Within RPBE, a (132) slab of La12PtBi6Se5 (lanthanum platinum bismuth selenide) (C2/m) is found to have a RPBE adsorption energy of N of -0.86 eV. Within DFT-r2SCAN, Ti35N36 (titanium nitride) (P2/m) is found to have a formation energy per atom of -1.9 eV/atom. ordered K0.5Na2.5As (Immm) was studied in HSE06 with spin-orbit coupling, where its calculated bandgap energy equals 0.3 eV. Within r2SCAN+rVV10, MgCdGe2AsP3 (P1) is found to have a V/N of 23 A^3/atom. In the lab, Pt3Al (phase not stated) shows a density of 17.453 g/cm³ (X-ray). Within DFT-r2SCAN, Pt3Al (Pm-3m) is found to have a ρ of 17.29 g/cm3, an energy relative to competing phases of 18 meV/atom, a crystal binding energy relative to isolated atoms of 5.86 eV/atom and a N(EF) of 0.69 per eV per atom. Within r2SCAN+rVV10, the neutral tellurium vacancy in BaAc5Te8 (barium actinium telluride) (I-4) (Te-rich) is found to have an E_f of 3.9 eV. GdHO (Pnma) was studied in DFT-r2SCAN, where its ρ equals 7.33 g/cm3, its energy relative to competing phases equals -38 meV/atom and its crystal binding energy relative to isolated atoms equals 5.47 eV/atom. NaGe10MoTe8Se4 (P3m1) was studied in r2SCAN+rVV10, where its K0 equals 39 GPa. Within DFT-r2SCAN, the (110) surface of Ag3Zn2TaO6 (C2/m) is found to have a surface energy per unit area of 0.8 J/m². Within an estimate of Ce³⁺'s light (r2SCAN+U ΔSCF and a learned potential's force constants, scaled to measurement), Sr2BN2F (Pnma) is found to have a predicted energy of the 5d–4f luminescence of Ce³⁺ of 2.37 eV. Within DFT-r2SCAN, In3Cd8MgAg4Se15I (Pm) is found to have a shear modulus G of 13 GPa and a Young's modulus of 37 GPa. Mg3WN4 (magnesium tungsten nitride) (I-42m) was studied in G₀W₀@r2SCAN, where its calculated difference between the direct and fundamental G0W0 band gaps without excitonic effects equals 0.24 eV.